Calculated properties

Q: What does r2SCAN give for PdBi₂MnO₆ (R3) (remark: not the ground state)?
A: The unit-cell edge length a is 5.645 Å and the unit cell dimension c is 13.77 Å.

Task: estimate the r2SCAN+rVV10 result for a vanadium substitutional on Bi in rhombohedral Bi₂Se₃ (1 out of 14) (remark: doubtful: the run may have ended in a false, metastable or unconverged electronic or spin state).
Answer: largest atomic spin magnetic moment 2.160 μ_B